Simulation summary

Formula & Case & Theory & Remark & Energy above the polar orthorhombic phase (Pca2_1) [meV per formula unit] \\
\hline
tetragonal (P42/nmc) ZrO2 with Sn on 18.8% of the cation sites & stress-free, one quasi-random Zr26Sn6O64 cell & r²SCAN & the same calculation in r2SCAN+rVV10 missed its lab check & 21.8 \\
antipolar orthorhombic (Pbca) Hf0.5Zr0.5O2 with Si on 6.25% of the cation sites and uncompensated vacancies on 3.12% of the O sites & stress-free, one quasi-random Hf15Zr15Si2O62 cell & LDA & not checked against measurements; the polar phase is strongly distorted & 19.1 \\
tetragonal (P42/nmc) Hf$_{0.5}$Zr$_{0.5}$O$_{2}$ doped with 9.38 at.% Ti (cation basis) & zero stress, one Zr$_{15}$Hf$_{14}$Ti$_{3}$O$_{64}$ special quasirandom structure (SQS) & LDA & the same calculation in r2SCAN+rVV10 missed its lab check & 26.2 \\
Ga-doped m-ZrO$_{2}$ (P21/c), 12.5 cat% Ga, with 3.12% compensating O vacancies & zero stress, one Zr$_{28}$Ga$_{4}$O$_{62}$ special quasirandom structure (SQS) & LDA & not checked against measurements; the polar phase is strongly distorted & -13.2 \\
Y:ZrO$_{2}$, monoclinic P21/c, with Y on 6.25% of cation sites, compensating V_O on 1.56% and uncompensated V_O on 1.56% of O sites & zero stress, one Zr$_{30}$Y$_{2}$O$_{62}$ special quasirandom structure (SQS) & r2SCAN+rVV10 & not checked against measurements & -19.7 \\
gallium and fluorine co-doped monoclinic ZrO$_{2}$ (P21/c) with cation-site and anion-site dopant fractions of 6.25% and 3.12% respectively & zero stress, one Zr$_{30}$Ga$_{2}$O$_{62}$F$_{2}$ special quasirandom structure (SQS) & r2SCAN+rVV10 & not checked against measurements & -25.5 \\
m-phase Hf$_{0.5}$Zr$_{0.5}$O$_{2}$ (P21/c) containing calcium at 6.25% and niobium at 12.5% of all cations & zero stress, one Hf$_{13}$Zr$_{13}$Nb$_{4}$Ca$_{2}$O$_{64}$ special quasirandom structure (SQS) & HSE06 on r2SCAN+rVV10 geometries & not checked against measurements & -79.2 \\
antipolar Pbca phase of ZrO$_{2}$ with 25% Ti substitution on the cation sublattice & zero stress, one Zr$_{24}$Ti$_{8}$O$_{64}$ special quasirandom structure (SQS) & HSE06 on r2SCAN+rVV10 geometries & not checked against measurements & 26.7 \\
m-phase Hf$_{0.5}$Zr$_{0.5}$O$_{2}$ (P21/c) containing gallium at 12.5% and tantalum at 12.5% of all cations & zero stress, one Hf$_{12}$Zr$_{12}$Ga$_{4}$Ta$_{4}$O$_{64}$ special quasirandom structure (SQS) & HSE06 on r2SCAN+rVV10 geometries & not checked against measurements & -65.1 \\
Fe-doped, O-deficient tetragonal Hf$_{0.5}$Zr$_{0.5}$O$_{2}$ (P42/nmc) with Fe on 12.5% of cation sites and compensating vacancies on 3.12% of O sites & zero stress, one Hf$_{14}$Zr$_{14}$Fe$_{4}$O$_{62}$ special quasirandom structure (SQS) & LDA & the same calculation in r2SCAN+rVV10 missed its lab check; the tetragonal cell is distorted, and is tetragonal only on average & -34.1 \\
tetragonal (P42/nmc) HfO2 with Gd on 3.12% of the cation sites and F on 1.56% of the anion sites & stress-free, one quasi-random Hf31GdO63F cell & LDA & the same calculation in r2SCAN+rVV10 missed its lab check & 65.2 \\
antipolar orthorhombic (Pbca) Hf0.5Zr0.5O2 with C on 3.12% of the cation sites & stress-free, one quasi-random Zr16Hf15CO64 cell & r2SCAN+rVV10 & not checked against measurements & -12.8 \\
tetragonal (P42/nmc) HfO2 with Al on 6.25% of the cation sites and compensating vacancies on 1.56% of the O sites, with the dopants filling adjacent cation planes in turn, normal to the polar phase's c axis & stress-free, Hf30Al2O63 cell & r²SCAN & the same calculation in r2SCAN+rVV10 missed its lab check; the tetragonal cell is distorted, and is tetragonal only on average & 18.9 \\
non-polar orthorhombic (Pbcn) HfO2 with Ce on 6.25% of the cation sites, with the dopants filling adjacent cation planes in turn, normal to the polar phase's b axis & unstrained Hf$_{30}$Ce$_{2}$O$_{64}$ supercell & LDA & not checked against measurements & 119.3 \\
m-phase Hf$_{0.5}$Zr$_{0.5}$O$_{2}$ (P21/c) containing gadolinium at 12.5% and tantalum at 12.5% of all cations & zero stress, one Hf$_{12}$Zr$_{12}$Gd$_{4}$Ta$_{4}$O$_{64}$ special quasirandom structure (SQS) & HSE06 on r2SCAN+rVV10 geometries & not checked against measurements & -39.6 \\
antipolar orthorhombic (Pbca) HfO2 with Nb on 12.5% of the cation sites and N on 6.25% of the anion sites & stress-free, one quasi-random Hf28Nb4O60N4 cell & HSE06 on r2SCAN+rVV10 geometries & not checked against measurements & 0.3 \\